Computed values

Task: estimate the PBE result for CoNiAsP (P$\bar{3}$m1, #164) ((2+2) SL).
Answer: density 7.022 g/cm³, mean distance to the nearest neighbour 2.344 Å, lattice constant a 3.479 Å, lattice constant c 10.08 Å, mean distance from As to its 6 nearest neighbours 2.407 Å and mean distance from P to its 6 nearest neighbours 2.339 Å

Q: What does PBEsol give for SnPbSeTe (P2/m, #10) ((1+1) SL)?
A: The density is 7.435 g/cm³, the mean distance to the nearest neighbour is 3.062 Å, the lattice constant a is 7.586 Å, the lattice constant b is 4.382 Å, the lattice constant c is 7.590 Å and the β of the conventional cell is 109.5 °.

Task: estimate the PBEsol result for ordered Mg$_{0.5}$Cd$_{0.5}$Te (P$\bar{4}$m2, #115).
Answer: density 4.815 g/cm³, mean distance to the nearest neighbour 2.793 Å, lattice constant a 4.583 Å, lattice constant c 6.437 Å and mean distance from Mg to its 4 nearest neighbours 2.786 Å

Task: estimate the r2SCAN result for Hf2GeSiO8 (Cmmm).
Answer: density 7.736 g/cm³, mean distance to the nearest neighbour 1.867 Å, lattice constant a 6.399 Å, lattice constant b 6.552 Å, lattice constant c 5.997 Å and mean distance from Hf to its 6 nearest neighbours 2.054 Å

Q: What does PBEsol give for Cd3HgS2Te2 (P3m1)?
A: The density is 6.043 g/cm³, the mean distance to the nearest neighbour is 2.607 Å, the lattice constant a is 4.358 Å, the lattice constant c is 14.32 Å and the mean distance from S to its 4 nearest neighbours is 2.585 Å.

Q: What does PBE give for BaSrCuO$_2$Te (P4mm, #99) ((1+1) SL)?
A: The density is 5.783 g/cm³, the mean distance to the nearest neighbour is 2.503 Å, the lattice constant a is 4.088 Å, the lattice constant c is 7.697 Å, the mean distance from Ba to its 4 nearest neighbours is 2.764 Å and the mean distance from Sr to its 4 nearest neighbours is 2.590 Å.

Q: What does PBEsol give for LiScSe$_2$ (lithium scandium selenide) (P$\bar{6}$m2, #187)?
A: The density is 3.692 g/cm³, the mean distance to the nearest neighbour is 2.622 Å, the lattice constant a is 4.559 Å, the lattice constant c is 5.244 Å and the mean distance from Se to its 5 nearest neighbours is 2.628 Å.

Q: What does PBEsol give for CoNiAgCuSn4 (P2/m) (1 + 1 superlattice)?
A: The density is 8.664 g/cm³, the mean distance to the nearest neighbour is 2.557 Å, the lattice constant a is 5.163 Å, the lattice constant b is 4.035 Å, the lattice constant c is 7.028 Å and the β of the conventional cell is 90.31 °.